In2Ga2BNP4 (Cm) by DFT (PBEsol) -> mean distance from Ga to its nearest neighbour 2.204 Å, mean distance from In to its nearest neighbour 2.369 Å